1. a-InGaZnO₄ obtained at a quenching rate of 270 K ps⁻¹, Zn atom (bonded to 4 O; 3.74 Å from the defect) at interstitial H (charge -1; as a hydroxyl; nearest metals Ga at 2.2 Å, Ga at 2.3 Å, Ga at 2.6 Å, Zn at 2.7 Å and Ga at 2.8 Å): r2SCAN (remark: not checked against measurements; a learned potential made the glass; metals trap two of the electrons, and in HSE06 such forms are almost never as stable as charge +1; includes a lasting rearrangement of the glass; without the cell's charged background, about 0.2 eV higher per unit of positive charge; with the core hole its sign may differ) initial-state Zn 1s core-level binding energy shift relative to the Zn average in the defect-free film -0.38 eV, initial-state Zn 1s core-level binding energy shift relative to the same atom in the defect-free structure 0.20 eV